Calculated properties

CeY<sub>4</sub>N<sub>5</sub> in No. 87
functional: r2SCAN
avg. on-site spring constant k of Ce: 226 N/m
avg. on-site spring constant k of Y: 190 N/m
avg. on-site spring constant k of N: 122 N/m

tetragonal AgInGeS4 in I-4
functional: r2SCAN+rVV10
avg. on-site spring constant k of Ag: 51 N/m
avg. on-site spring constant k of In: 160 N/m
avg. on-site spring constant k of Ge: 258 N/m
avg. on-site spring constant k of S: 144 N/m